r2SCAN+rVV10 run on a shorted capacitor of wurtzite Zn0.67Mg0.33O (0001) between V-ended VN(111) electrodes, 8 cation planes thick, ordered alloy with zigzag chains of the rarer cation, rock-salt VN strained to fit the film, single domain, at the interface that the polarization points toward (remark: not checked against measurements; an electrode reconstructed; an interface reacted; the film reconstructed here) finished: areal density of contacts between oxygen in the film and vanadium in the electrode = 33.0 per nm², shortest contact distance between film O and electrode V atoms = 1.98 Å, mean contact distance between the film's oxygen and the electrode's vanadium atoms = 2.03 Å, areal density of contacts between magnesium in the film and vanadium in the electrode = 11.0 per nm², shortest contact distance between film Mg and electrode V atoms = 2.96 Å, mean contact distance between the film's magnesium and the electrode's vanadium atoms = 2.99 Å